DFT results

Q: What does r2SCAN+D3(BJ) give for Ga substituting for In in CaZnIn [Pnma] (1 in 8)?
A: The ΔE_sub is 0.02 eV.

Task: estimate the r2SCAN+rVV10 result for Sc substituting for Mg in wolframite-type MgWO4 [P2/c] (1 in 4).
Answer: ΔE_sub -1.05 eV

Q: What does r2SCAN meta-GGA give for Te substituting for Ti in Sn2TiO4 [P42/mbc] (1 in 4) (remark: doubtful: it includes the strain energy of another functional's geometry)?
A: The ΔE_sub is 7.86 eV.

Task: estimate the HSE06 hybrid DFT result for As-site P (PAs) (next to 4 In) in In4Ga3As3Sb4 [P1] (substitution level 1/6) (remark: doubtful: it includes the strain energy of another functional's geometry).
Answer: ΔE_sub 0.14 eV

Q: What does SevenNet-l3i5 (machine-learned potential) give for I substituting for S (3-fold site) in AgPbAsS3 [P21/c] (1 in 12)?
A: The ΔE_sub is 0.21 eV.

Q: What does DFT (PBEsol) give for Tl substituting for Al (12-fold site) in ScMn4Al8 [C2/m] (1 in 16)?
A: The ΔE_sub is 2.15 eV.

Q: What does r2SCAN meta-GGA give for Nb substituting for W (next to 8 V and 6 W) in TaV2W3 [P4/mmm] (1 in 12)?
A: The ΔE_sub is 0.25 eV.

Task: estimate the DFT (PBEsol) result for Pd-site Li (LiPd) (8-fold site) in Sr2CaPd3Sb4 [C222] (substitution level 1/9).
Answer: ΔE_sub -0.18 eV